DFT results

Crystal, Symmetry, Case, Method, Vacuum work function [eV]
MAX-phase Zr2InN, -, (10-10) slab, DFT-LDA, 3.95
hexagonal CaRh3B2, "P6/mmm, No. 191", (10-10) slab, DFT (r2SCAN), 2.86
NiAs-type titanium arsenide, -, (20-21) slab, DFT (r2SCAN), 3.87
trigonal Cu2Al3, "P-3m1, No. 164", (10-10) slab, DFT (r2SCAN), 4.51
trigonal Co2Ga3, "P-3m1, No. 164", (01-11) slab, DFT (r2SCAN), 4.45
monoclinic Ta2NbS6, "C2/m, No. 12", (20-1) slab, r2SCAN+D4, 5.45
tetragonal Tb2MgGe2, "P4/mbm, No. 127", (110) slab, DFT (r2SCAN), 3.36
hexagonal Pa2PtAl3, "P6_3/mmc, No. 194", (10-10) slab, DFT (r2SCAN), 3.24
orthorhombic ZrCoCu, "Imma, No. 74", (301) slab, DFT (r2SCAN), 3.82
Sm2ErGa2, P4/mbm, (310) surface, DFT (r2SCAN), 3.31
tetragonal ScPtAl5, "P4/mmm, No. 123", (112) slab, DFT (r2SCAN), 4.54
orthorhombic Mg2Cu, "Fddd, No. 70", (115) slab, DFT (r2SCAN), 3.89
MgZn2-type YRe2, -, (10-11) slab, DFT (r2SCAN), 3.04
SrZnGe, P63/mmc, (10-13) surface, DFT (r2SCAN), 2.96
tetragonal Pd2AgAl, "P4/mmm, No. 123", (103) slab, DFT (r2SCAN), 4.58
rhombohedral Fe5Co4Ge, "R-3m, No. 166", (0001) slab, DFT (r2SCAN), 4.73